At the DFT (r2SCAN) level, ecandrewsite (ZnTiO₃) shows a density-of-states mass of the electrons of 14.16 mₑ, a density-of-states mass of the holes of 6.48 mₑ, an electrons' least distance to the next band, among the states near their edge of 0.06 eV, an electron mass in the lightest direction of 2.96 mₑ, an electron mass in the heaviest direction of 7.01 mₑ and a distance from the electrons' edge to the other spin's of 0.00 eV.
According to DFT (r2SCAN), Au₂SiO₃ [No. 19] has a density-of-states mass of the electrons of 3.37 mₑ, a density-of-states mass of the holes of 2.36 mₑ, an electrons' least distance to the next band, among the states near their edge of 0.00 eV, an electron mass in the lightest direction of 0.73 mₑ, an electron mass in the heaviest direction of 5.13 mₑ and a distance from the electrons' edge to the other spin's of 0.00 eV.
According to r²SCAN+rVV10, Pb₂CoWO₆ [No. 12] has a density-of-states mass of the electrons of 1.32 mₑ, a density-of-states mass of the holes of 7.37 mₑ, an electrons' least distance to the next band, among the states near their edge of 0.64 eV, an electron mass in the lightest direction of 1.15 mₑ, an electron mass in the heaviest direction of 2.00 mₑ and a distance from the electrons' edge to the other spin's of 0.00 eV.
According to DFT (r2SCAN), Zn₂BeO₃ [No. 44] has a density-of-states mass of the electrons of 0.31 mₑ, a density-of-states mass of the holes of 2.30 mₑ, an electron mass in the lightest direction of 0.32 mₑ, an electron mass in the heaviest direction of 0.32 mₑ, a distance from the electrons' edge to the other spin's of 0.00 eV and a holes' least distance to the next band, among the states near their edge of 0.11 eV.
According to a calculation of effective masses (r²SCAN on HSE06's structure, without spin-orbit coupling), TlTaO₃ [No. 12] has a density-of-states mass of the electrons of 0.96 mₑ, a density-of-states mass of the holes of 2.65 mₑ, a mean hole mass of 2.33 mₑ, an electrons' least distance to the next band, among the states near their edge of 0.60 eV, an electron mass in the lightest direction of 0.55 mₑ and an electron mass in the heaviest direction of 1.46 mₑ.
At the DFT (r2SCAN) level, ilmenite CdTiO₃ shows a density-of-states mass of the electrons of 8.38 mₑ, a density-of-states mass of the holes of 10.08 mₑ, an electrons' least distance to the next band, among the states near their edge of 0.38 eV, an electron mass in the lightest direction of 1.33 mₑ, an electron mass in the heaviest direction of 3.77 mₑ and a distance from the electrons' edge to the other spin's of 0.00 eV.
According to r²SCAN+rVV10, Ba₂PrRuO₆ [No. 12] has a density-of-states mass of the electrons of 1.55 mₑ, a density-of-states mass of the holes of 4.74 mₑ, an electrons' least distance to the next band, among the states near their edge of 0.45 eV, an electron mass in the lightest direction of 0.59 mₑ, an electron mass in the heaviest direction of 1.16 mₑ and a distance from the electrons' edge to the other spin's of 0.00 eV.
According to r²SCAN+rVV10, TlGaF₆ [No. 148] has a density-of-states mass of the electrons of 0.56 mₑ, a density-of-states mass of the holes of 10.47 mₑ, an electron mass in the lightest direction of 0.53 mₑ, an electron mass in the heaviest direction of 0.60 mₑ, a distance from the electrons' edge to the other spin's of 0.00 eV and a holes' least distance to the next band, among the states near their edge of 0.04 eV.
At the r²SCAN+rVV10 level, stannite Cu₂ZnSnS₄ shows a density-of-states mass of the electrons of 0.11 mₑ, a density-of-states mass of the holes of 1.53 mₑ, an electrons' least distance to the next band, among the states near their edge of 1.62 eV, an electron mass in the lightest direction of 0.13 mₑ, an electron mass in the heaviest direction of 0.14 mₑ and a distance from the electrons' edge to the other spin's of 0.00 eV.
At the r²SCAN, without spin-orbit coupling, at 300 K level, BaTa₂O₆ [No. 55] shows a density-of-states mass of the electrons of 2.47 mₑ and a density-of-states mass of the holes of 2.83 mₑ.
At the DFT (r2SCAN) level, CaBi₂Te₄ [No. 166] shows a density-of-states mass of the electrons of 0.26 mₑ, a density-of-states mass of the holes of 0.30 mₑ, a mean hole mass in r2SCAN of 0.29 mₑ, an electrons' least distance to the next band, among the states near their edge of 0.15 eV, an electron mass in the lightest direction of 0.19 mₑ and an electron mass in the heaviest direction of 0.66 mₑ.
At the r²SCAN+rVV10 level, Ba₂Ho(BO₃)₂Cl [No. 11] shows a density-of-states mass of the electrons of 1.25 mₑ, a density-of-states mass of the holes of 3.64 mₑ, an electrons' least distance to the next band, among the states near their edge of 0.03 eV, an electron mass in the lightest direction of 0.77 mₑ, an electron mass in the heaviest direction of 1.42 mₑ and a distance from the electrons' edge to the other spin's of 0.00 eV.
At the DFT (r2SCAN) level, cubic perovskite PbTiO₃ shows a density-of-states mass of the electrons of 5.93 mₑ, a density-of-states mass of the holes of 1.12 mₑ, a mean hole mass in r2SCAN of 0.48 mₑ, an electrons' least distance to the next band, among the states near their edge of 0.00 eV, an electron mass in the lightest direction of 0.75 mₑ and an electron mass in the heaviest direction of 0.75 mₑ.
According to r²SCAN+rVV10, CsHg(NO₃)Cl₂ [No. 194] has a density-of-states mass of the electrons of 1.09 mₑ, a density-of-states mass of the holes of 30.09 mₑ, an electrons' least distance to the next band, among the states near their edge of 0.22 eV, an electron mass in the lightest direction of 0.80 mₑ, an electron mass in the heaviest direction of 1.38 mₑ and a distance from the electrons' edge to the other spin's of 0.00 eV.
According to DFT (r2SCAN), ilmenite ZnSnO₃ has a density-of-states mass of the electrons of 0.22 mₑ, a density-of-states mass of the holes of 11.87 mₑ, an electrons' least distance to the next band, among the states near their edge of 3.93 eV, an electron mass in the lightest direction of 0.22 mₑ, an electron mass in the heaviest direction of 0.23 mₑ and a distance from the electrons' edge to the other spin's of 0.00 eV.
According to a calculation of effective masses (r²SCAN on HSE06's structure, without spin-orbit coupling), enargite-type Cu₃PS₄ has a density-of-states mass of the electrons of 1.78 mₑ, a density-of-states mass of the holes of 1.29 mₑ, a mean hole mass of 1.09 mₑ, an electrons' least distance to the next band, among the states near their edge of 0.00 eV, an electron mass in the lightest direction of 0.39 mₑ and an electron mass in the heaviest direction of 2.69 mₑ.
According to r²SCAN+rVV10, Sc₄O₄S₃ [No. 38] has a density-of-states mass of the electrons of 2.06 mₑ, a density-of-states mass of the holes of 0.92 mₑ, an electrons' least distance to the next band, among the states near their edge of 0.50 eV, an electron mass in the lightest direction of 0.14 mₑ, an electron mass in the heaviest direction of 42.65 mₑ and a distance from the electrons' edge to the other spin's of 0.00 eV.
According to r²SCAN, without spin-orbit coupling, at 300 K, GeSi7 [P-43m] has a density-of-states mass of the electrons of 0.34 mₑ and a density-of-states mass of the holes of 1.15 mₑ.
According to DFT (r2SCAN), SrSeO₃ [No. 11] has a density-of-states mass of the electrons of 2.98 mₑ, a density-of-states mass of the holes of 4.19 mₑ, an electrons' least distance to the next band, among the states near their edge of 0.52 eV, an electron mass in the lightest direction of 1.16 mₑ, an electron mass in the heaviest direction of 4.21 mₑ and a distance from the electrons' edge to the other spin's of 0.00 eV.
According to DFT (r2SCAN), ordered MgSe₀.₂S₀.₈ [No. 166] has a density-of-states mass of the electrons of 0.75 mₑ, a density-of-states mass of the holes of 2.57 mₑ, an electrons' least distance to the next band, among the states near their edge of 0.75 eV, an electron mass in the lightest direction of 0.35 mₑ, an electron mass in the heaviest direction of 0.36 mₑ and a distance from the electrons' edge to the other spin's of 0.00 eV.
At the r²SCAN+rVV10, without spin-orbit coupling, at 300 K level, CdAu₂SnTe₂Se₂ [No. 5] shows a density-of-states mass of the electrons of 1.06 mₑ and a density-of-states mass of the holes of 1.39 mₑ.